DFT results

compound; system; method; remark; NQCC C_Q for ¹⁷O [MHz]
a-In–Ga–Zn–O with cation ratio In:Ga:Zn = 1:2:1; "O atom (bonded to 2 Ga and 1 Zn; 3.34 Å from the defect) at interstitial H (charge +1; as a hydroxyl; nearest metals Ga at 2.5 Å, Ga at 2.5 Å, Zn at 2.9 Å, In at 3.0 Å and In at 3.9 Å)"; LAK on r²SCAN geometries; "such values missed their lab check; a learned potential made the glass; the sign means little, as η is near 1"; -4.73